Calculated properties

* binding of the C2H3O2⁻ anion to [Ru(H2O)6]²⁺ yielding [Ru(C2H3O2)(H2O)5]⁺ + H2O in water, ligand, in any protonation state: acetate: r²SCAN-D4/SMD//B3LYP-D4 with no outer waters (remark: the same calculation in ωB97M-V/SMD missed its lab check; the method's mean absolute error on like measurements is 8.8 log units) log10 of the binding constant at 25 °C 10.1
* *C2H2 + *O → *CHC + *OH on Ru(0001): rev-vdW-DF2 (remark: not checked against measurements) reaction energy (each species adsorbed separately) 0.66 eV
* bare CoSi2(111) slab whose topmost trilayer is Si–Co–Si, C atom (bonded to 3 H and C) of intact adsorbed EtOH, coverage 0.91 per nm²: r²SCAN on r²SCAN+rVV10 geometries (remark: the hole is probably overscreened in this small cell) Bader charge of C (with the core hole, counting its charge) -1.12 e, adsorbate's gain of Bader electrons with the core hole (which overstates the charge transfer) 0.29
* a-Si3N4 with an areal density of 4.3 per nm² for NH2 and 4.3 per nm² for NH, reaction N-[C3H7Cl2Si]* + MoCl5 → N-MoCl4* + [C3H7Cl2Si]Cl at a full inhibitor layer of trichloro(propyl)silane (bound by Si(nPr)Cl3 + H* → SiC3H7Cl2* + HCl; 2.6 per nm²), 1.16 nm² cell, gas at 10 Pa: transition-state theory on r²SCAN+rVV10 (remark: not checked against measurements; from a constrained structure, not a true saddle; its edge-sharing tetrahedra may be unusually reactive; one patch of a glass that a learned potential made; the slab has a lower form; with estimated vibrations) log10 of the prefactor of the reaction from the adsorbed state in s⁻¹ (400 °C) 10.7, log10 of the rate constant of the reaction from the adsorbed state in s⁻¹ (400 °C) -17.1
* CF2 adsorbed on Si(100)-(2×1), with one F on each dimer atom, coverage 0.85 per nm², intact: r²SCAN+rVV10 (remark: at best metastable, as a reacted form is lower in r2SCAN+rVV10) shortest nonbonded distance from adsorbate C to surface Si 3.44 Å, largest change in C-F bond length on adsorption -0.012 Å
* orthorhombic LuNiB4 (Pbam), r2SCAN structure, axes c < a < b: LAK ballistic conductance per area (across the (111) plane) 0.539 ×10¹⁵ S/m²
* β-gallia (C2/m), hydrogen–beryllium defect pair (H_i–Be_Ga), charge +1, at a 4-fold site of Ga, C1 symmetry, atom: the defect's H, with 1 O as neighbours: r2SCAN harmonic zero-point energy with H less that with D 90 meV
* tetragonal (P42/nmc) HfO2 with Sc on 6.25% of the cation sites and Nb on 6.25% of the cation sites, stress-free, one quasi-random Hf28Sc2Nb2O64 cell: r²SCAN+rVV10 (remark: the tetragonal cell is distorted, and is tetragonal only on average; the cell is held, and may deform if free) mean Born effective charge of Sc 4.02 e, mean Born effective charge of Hf 5.28 e, mean Born effective charge of Nb 6.02 e, mean Born effective charge of O -2.62 e
* amorphous 1:1:2 indium-gallium-zinc oxide, O atom (neighbours Ga at 1.91 Å (which has 4 O), Zn at 2.01 Å (4 O), Zn at 2.06 Å (3 O), In at 2.19 Å (4 O); 2.62 Å from the defect) at an O vacancy holding one H (charge +1; as H on metal; the missing O was bonded to 2 In and 2 Zn; nearest metals Zn at 1.8 Å, In at 2.1 Å, In at 2.3 Å, Zn at 2.5 Å and In at 3.1 Å): r2SCAN (remark: such values missed their lab check; a learned potential made the glass) quadrupole coupling C_Q of ¹⁷O -3.39 MHz, field-gradient asymmetry η 0.11
* amorphous In-Ga-Zn oxide (In:Ga:Zn = 2:1:2), O atom (of those within 4 Å) whose 1s level changes most at an O vacancy (charge 0): r²SCAN with a full core hole (remark: such values missed their lab check; a learned potential made the glass; some sites may ionize in a larger cell) centroid of the O K-edge absorption (over 528 to 548 eV, with 1 eV broadening, calibrated to ZnO's measured peak, mean over 16 sites) 538.57 eV, centroid of the O K-edge absorption (over 528 to 548 eV, with 1 eV broadening, calibrated to ZnO's measured peak, lowest of 16 sites) 538.13 eV, centroid of the O K-edge absorption (over 528 to 548 eV, with 1 eV broadening, calibrated to ZnO's measured peak, highest of 16 sites) 539.17 eV, scatter (1σ) of the centroid of the O K-edge absorption (over 16 sites) 0.29 eV, centroid of the O K-edge absorption (over 528 to 548 eV, with 1 eV broadening, calibrated to ZnO's measured peak, mean over the 4 sites where it's bonded to 2 Ga and 1 Zn) 538.71 eV, centroid of the O K-edge absorption (over 528 to 548 eV, with 1 eV broadening, calibrated to ZnO's measured peak, mean over the 4 sites where it's bonded to 2 In and 2 Zn) 538.49 eV
* Mo(CH3)/Mo(321): rev-vdW-DF2 (remark: some starts fell apart, so it may be short-lived) shortest bond from adsorbate Mo to surface Mo 2.39 Å, shortest bond from adsorbate C to surface Mo 2.33 Å, Mo-C bond length within the adsorbate 2.47 Å, longest C-H bond length within the adsorbate 1.13 Å
* anatase TiO2 with 4 Si for Ti in 8 formula units, one quasi-random cell, stress-free, space group P2221, the ideal anatase cell's axes a ≤ b, single domain at 0 K and fixed strain: LDA (remark: the same calculation in r2SCAN+rVV10 missed its lab check) permittivity between fields of ±1 MV/cm (along b) 20.7, polarization induced by 1 MV/cm (along b) 1.74 μC/cm², energy density stored at 1 MV/cm (along b) 0.87 J/cm³
* Al(C2H5)F on Al/Rh-terminated RhAl(110): rev-vdW-DF2 shortest bond from adsorbate Al to surface Rh 2.55 Å, shortest bond from adsorbate Al to surface Al 2.73 Å, shortest bond from adsorbate F to surface Al 1.93 Å, Al-C bond length within the adsorbate 1.96 Å, C-H bond length within the adsorbate 1.10 Å, C-C bond length within the adsorbate 1.53 Å
* fluorine incorporated in place of oxygen in an amorphous InGaZnO4 network quenched at 270 kelvin per picosecond, at an O site originally bonded to Ga at 1.90 Å, Zn at 1.98 Å, Zn at 2.05 Å, In at 2.19 Å: r2SCAN (remark: a learned potential made the glass; not checked against measurements; one site in one model; in a larger cell the conduction band may take its electrons; includes a lasting rearrangement of the glass) transition level below conduction band (+1/-1) -0.86 eV
* a free-standing (001) film of 12 cation layers cut from polar orthorhombic (Pca21) Hf0.5Zr0.5O2, polar axis c, Hf and Zr in alternate planes, bare, faces named by its polarization as cut: r²SCAN+rVV10 (remark: not checked against measurements; the film left that phase as it relaxed, and what it became depends on the search) mean bond length in cation layer 7 (counted from the polarization's positive face) 2.134 Å, mean bond length in cation layer 8 (counted from the polarization's positive face) 2.133 Å, mean bond length in cation layer 9 (counted from the polarization's positive face) 2.130 Å, mean bond length in cation layer 10 (counted from the polarization's positive face) 2.128 Å, mean bond length in cation layer 11 (counted from the polarization's positive face) 2.120 Å, mean bond length in cation layer 12 (counted from the polarization's positive face) 2.056 Å
* gas-phase AsHBr fragmenting into AsH and atomic bromine: CCSD(T)//ωB97X-D3(BJ) (remark: not checked against measurements) bond dissociation energy at 0 K 2.49 eV